Calculated properties

* freestanding (101)-oriented ZrO2 thin film 5 cation layers thick, cut from the ferroelectric orthorhombic Pca2_1 phase, polar axis c, bare, faces named by its polarization as cut: one-shot HSE06 on r2SCAN+rVV10 orbitals and geometries (remark: not checked against measurements; the film left that phase as it relaxed, and what it became depends on the search; the k-mesh can miss a band edge) ionisation energy (polarization's positive face) 7.38 eV, ionisation energy (polarization's negative face) 7.38 eV, electron affinity (polarization's positive face) 2.07 eV, electron affinity (polarization's negative face) 2.07 eV, theoretical band gap (counting any surface states) 5.3 eV
* slab model of the tetragonal HfO2 (110) surface (P42/nmc, free-standing, 6 cation layers), indexed on a 3.6 × 3.6 × 5.2 Å cell, with 2 × (O replaced by NH) on each face per 26 Å² cell: HSE06 on r2SCAN+rVV10 geometries (remark: this method missed its lab check; it may have no barrier to the lower form; sensitive to the arrangement of H; only metastable; the k-mesh can miss a band edge) ionisation energy (from the bulk band edge, mean of both faces) 7.26 eV
* unsupported 6-cation-layer Hf0.5Zr0.5O2 (001) slab cleaved from the monoclinic P21/c phase, Hf and Zr in alternate planes, with 1 × (O replaced by 2 F) on each face per 27 Å² cell: one-shot HSE06 on r2SCAN+rVV10 orbitals and geometries (remark: not checked against measurements; the k-mesh can miss a band edge) ionisation energy (face with the higher vacuum level) 8.32 eV, ionisation energy (face with the lower vacuum level) 8.25 eV, electron affinity (face with the higher vacuum level) 2.89 eV, electron affinity (face with the lower vacuum level) 2.82 eV, theoretical band gap (counting any surface states) 5.4 eV